Simulation summary

We ran r²SCAN-D4/SMD//B3LYP-D4 on Si–Si bond scission by OH⁻ in water for the silicon model cluster Si(SiH3)2(OH)–SiH3 (3 further explicit waters, etchant at 1 mol/L, associative path) (remark: this method missed its lab check) and found that its Gibbs energy of the product complex relative to the separated reactants (25 °C) is -90.8 kJ/mol.